First-principles data

| Crystal | Case | Functional | Remark | Net Co growth per cycle (200 °C) [atoms/nm²] | Net Si growth per cycle (200 °C) [atoms/nm²] |
|---|---|---|---|---|---|
| thermally activated (plasma-free) ALD of CoSi₂ on CoSi₂(111) with Si termination, exposures in the order CoCl₂, SiH₄, H₂ | doses: 10 Pa for 2 s then 100 Pa for 10 s then 100 Pa for 10 s, with 5 s purges | a mean-field microkinetic model on rev-vdW-DF2 (worse than guessing on published processes) | this model missed its lab check; growth from the precursor alone may be false; some by-products' volatility is assumed; saturation is unsure, as dense layers rebuild the surface; self-limited growth; the amount may depend on the film's assumed reach; growth may be false, as a reactant would probably just condense | 21 | 41 |